Calculated properties

CoFe2VTa2 (space group No. 12); r2SCAN+rVV10 (remark: doubtful: it includes the strain energy of another functional's geometry); energy of mixing from Ta2VFe3 and Ta2VCo3 in the R-3m structure: 22.34 meV/atom